Computed values

* charge-compensated Y-doped tetragonal HfO2 (P42/nmc) with Y on 6.25% of cation sites and vacancies on 1.56% of O sites, coherent with the (001) plane of the polar phase at +3% biaxial strain, in its own most stable orientation, one SQS supercell (Hf30Y2O63): r²SCAN (remark: not checked against measurements; the tetragonal cell is distorted, and is tetragonal only on average) shortest edge of the pseudocubic cell 5.075 Å, middle edge of the pseudocubic cell 5.197 Å, longest edge of the pseudocubic cell 5.419 Å
* MoZn7 [Fm-3m], r2SCAN lattice parameters and atomic positions: PBEsol + Boltzmann transport with a constant mean free path (remark: the same calculation in r2SCAN missed its lab check) ordinary weak-field Hall coefficient at 295 K (negative if electron-like) -2.63 ×10⁻¹⁰ m³/C
* Si(100)-p(2×2) (clean, buckled dimers), C atom (bonded to 3 H and N; one of 6 alike) of intact adsorbed ZrCp(NMe2)3, at a coverage of 0.85/nm²: r²SCAN+rVV10 (remark: partly dissociated, with a bond stretched by over 18%) shortest bond length C-H 1.09 Å, longest bond length C-H 1.10 Å, bond length C-N 1.46 Å, height above the adsorbate-free surface's top heavy atom 4.3 Å
* N in place of one Si atom in the top plane of the Si/Ti-terminated C54-TiSi2(131) surface, axes a < b < c, N relaxes off the site: BEEF-vdW on rescaled rev-vdW-DF2 geometries (remark: the same calculation in rev-vdW-DF2 missed its lab check on pure metals; metastable, as a structure with a displaced host atom lies lower) substitution energy (N taken from gaseous NH3 minus 3/2 H2, Si returned to solid Si) 0.77 eV, segregation energy (from the like site 4.6 Å deep, negative if this site is favored) -2.05 eV